1. amorphous InZnO_x (In/Zn = 1/3), O atom (of a hydroxyl; neighbours Zn at 1.96 Å (which has 4 O), Zn at 2.10 Å (5 O), Zn at 2.13 Å (4 O); H at 0.981 Å; 0.98 Å from the defect) at interstitial H (charge +1; as a hydroxyl; nearest metals Zn at 2.5 Å, Zn at 2.5 Å, Zn at 2.6 Å, Zn at 2.6 Å and Zn at 2.6 Å), broadening of 1 eV, energy axis shifted so the ZnO peak matches experiment: r2SCAN with a full core hole (remark: not checked against measurements; a learned potential made the glass; includes a lasting rearrangement of the glass) O K-edge σ$_{abs}$ at peak 1 of 2 1.21 Mb, O K-edge absorption cross section at the 2nd of 2 peaks 0.49 Mb
2. F occupying the oxygen site in a-InGaZnO$_{4}$ cooled from the melt at 3 K/ps, on O site, pre-defect bond distances 1.85 Å to Ga and 2.03/2.07/2.09 Å to Zn: DD-PBE0 (remark: a learned potential made the glass; not checked against measurements; one site in one model) (+/-) thermodynamic transition level below the conduction band edge -0.43 eV